Simulation summary

With harmonic transition-state theory on optB88-vdW//rev-vdW-DF2, we obtain for cleavage of SiH₂I₂* into SiH₂I* and I* on CsCl-structured RuSi(110) with Ru/Si termination and 14.4 preadsorbed Si per nm² (cell cross-section 0.97 nm^2) (remark: the same calculation in rev-vdW-DF2 missed its lab check on clean surfaces' barriers; the surface itself rearranges) a 300 °C reverse rate constant per site at unit coverages, log10(k/s⁻¹) of -0.6.
With harmonic transition-state theory on r2SCAN+rVV10//rev-vdW-DF2, we obtain for the reaction HfCl₄* + SiI₃* → HfCl₃* + SiClI₃* on Si-terminated HfSi(210) (axes b < c < a) (remark: the same calculation in rev-vdW-DF2 missed its lab check on barriers; an adsorbate has partly split; a pose with a barely broken bond is lower; close to its periodic image, so may depend on the cell's size; the barrier may be too low, as DFT didn't follow the whole path; a much lower path may exist) a 300 °C reverse rate constant per site at unit coverages, log10(k/s⁻¹) of 3.3.
Calculations on the reaction Al(CH3)* → Al* + CH3* on Al/Rh-terminated RhAl(110) precovered with 5.9 Al(CH3) per nm² (cell cross-section 1.01 nm^2) with harmonic transition-state theory on r2SCAN+rVV10//rev-vdW-DF2 (remark: the same calculation in rev-vdW-DF2 missed its lab check on clean surfaces' barriers; the layer rearranges into a higher form than its reference, and a lower one may exist; the barrier may be too high, as the path starts above the reactants' lowest state; the saddle has no imaginary mode on a rigid slab) yield a 300 °C reverse rate constant per site at unit coverages, log10(k/s⁻¹) of 10.5.
With harmonic transition-state theory on r2SCAN+rVV10//rev-vdW-DF2, we obtain for H₂O* → OH* + H* on Si-terminated PtSi(011) (b < a < c) with 15.8 Si nm⁻² preadsorbed (cell cross-section 1.58 nm^2) (remark: the same calculation in rev-vdW-DF2 missed its lab check on clean surfaces' barriers; the surface itself rearranges; the layer rearranges into a lower form than its reference; an adsorbed state may be short-lived; the search may have missed a lower arrangement of the layer) a 300 °C reverse rate constant per site at unit coverages, log10(k/s⁻¹) of -2.8.
Calculations on the reaction NiCp(NO)* → Ni(cyclo[CCHCHCHCH])(NO)* + H* on Ni/Si-terminated NiSi(010) (axes b < a < c) with harmonic transition-state theory on rev-vdW-DF2 (remark: this method missed its lab check on barriers; an adsorbate's ring lies on the surface, and has nearly left its metal) yield a 300 °C reverse rate constant per site at unit coverages, log10(k/s⁻¹) of 0.3.
With harmonic transition-state theory on rev-vdW-DF2, we obtain for the reaction Ni(EtCp)* → Ni* + (EtCp)* on Al-terminated Ni2Al3(10-11) (remark: this method missed its lab check on barriers; the surface itself rearranges; a lower minimum than the products' lies just after the saddle; DFT didn't follow the whole path) a 300 °C reverse rate constant per site at unit coverages, log10(k/s⁻¹) of 3.9.
With harmonic transition-state theory on RPBE//rev-vdW-DF2, we obtain for the reaction Pt(MeCp)(CH3)3* → Pt(MeCp)(CH2)(CH3)2* + H* on Pt(111) (remark: an adsorbate's ring lies on the surface, and has nearly left its metal) a 300 °C reverse rate constant per site at unit coverages, log10(k/s⁻¹) of 3.4.
With harmonic transition-state theory on RPBE//rev-vdW-DF2, we obtain for the reaction Ir(EtCp)(cod)* + H* → Ir(cod)* + EtCpH* on Ir(211) (EtCpH: 1-ethylcyclopentadiene, cod: 1,5-cyclooctadiene) (remark: the saddle is only one stage's, and another may be higher; the barrier may be far too high, as the path may not begin at the reactant's lowest pose; DFT didn't follow the whole path) a 300 °C reverse rate constant per site at unit coverages, log10(k/s⁻¹) of -20.0.
Calculations on the reaction CuI* + H* → Cu* + HI* on Al-terminated θ-CuAl2(001) precovered with 19.2 H per nm² (1.46 nm² cell) with harmonic transition-state theory on optB88-vdW//rev-vdW-DF2 (remark: the same calculation in rev-vdW-DF2 missed its lab check on clean surfaces' barriers; the surface itself rearranges; the layer rearranges into a higher form than its reference, and a lower one may exist; the path's real top is probably higher; only an estimate, as no saddle converged) yield a 300 °C reverse rate constant per site at unit coverages, log10(k/s⁻¹) of 8.8.
Calculations on the surface reaction SiCl₃N(C(CH₃)(NCH₃))(CH₃)(ads) → SiCl₂N(C(CH₃)(NCH₃))(CH₃)(ads) + Cl(ads) on CoSi₂(110) (Co/Si termination) with harmonic transition-state theory on RPBE//rev-vdW-DF2 (remark: the saddle is mainly another motion than the bond's breaking) yield a 300 °C reverse rate constant per site at unit coverages, log10(k/s⁻¹) of -1.3 and a log10 of the reaction probability per gas-surface collision at 300 °C of -22.8.
With harmonic transition-state theory on rev-vdW-DF2, we obtain for MoP(PF₃)₄* dissociation to Mo(PF₃)₄* and P* on the Mo/N termination of β-Mo₂N(001) (remark: this method missed its lab check on barriers; only an estimate, as no saddle converged) a 300 °C reverse rate constant per site at unit coverages, log10(k/s⁻¹) of 3.3.
Calculations on the reaction W(CH3)* → W* + CH3* on Si-terminated tetragonal WSi2(112) precovered with 14.5 Si per nm² (cell cross-section 1.24 nm^2) with harmonic transition-state theory on r2SCAN+rVV10//rev-vdW-DF2 (remark: the same calculation in rev-vdW-DF2 missed its lab check on clean surfaces' barriers; an adsorbed state may be short-lived; the surface itself rearranges; the search may have missed a lower arrangement of the layer) yield a 300 °C reverse rate constant per site at unit coverages, log10(k/s⁻¹) of -3.8.
Calculations on the reaction Al(CH3)* → Al* + CH3* on Al-terminated Al3Ta(110) precovered with 17.2 Al per nm² (cell cross-section 1.4 nm^2) with harmonic transition-state theory on RPBE//rev-vdW-DF2 (remark: the surface itself rearranges; the saddle has no imaginary mode on a rigid slab) yield a 300 °C reverse rate constant per site at unit coverages, log10(k/s⁻¹) of 8.9.
Calculations on the surface step WF₆* + Zn* → WF₅* + ZnF* on the (110) face of tungsten with harmonic transition-state theory on RPBE//rev-vdW-DF2 (remark: only an estimate, as no saddle converged; further bonds break past the saddle) yield a 300 °C reverse rate constant per site at unit coverages, log10(k/s⁻¹) of -0.9.
With harmonic transition-state theory on r2SCAN+rVV10//rev-vdW-DF2, we obtain for the elementary step acac* + H₂O₂* -> Hacac* + OOH* on the Cu(111) surface (Hacac: acetylacetone (enol), acac: acetylacetonate) (remark: the same calculation in rev-vdW-DF2 missed its lab check on barriers) a 300 °C reverse rate constant per site at unit coverages, log10(k/s⁻¹) of 11.9.
With harmonic transition-state theory on optB88-vdW//rev-vdW-DF2, we obtain for the surface reaction CH₂C_ad → CHC_ad + H_ad on Al-terminated Al₃Ti(110) in the presence of 10.7 coadsorbed C per nm² (cell cross-section 1.4 nm^2) (remark: the same calculation in rev-vdW-DF2 missed its lab check on clean surfaces' barriers; the surface itself rearranges; the layer rearranges into a higher form than its reference, and a lower one may exist; the layer rearranges into a lower form than its reference; the layer has a lower arrangement that the search missed; counts from the reactant's rearranged layer; may include a further rebuilding of the surface) a 300 °C reverse rate constant per site at unit coverages, log10(k/s⁻¹) of 4.6.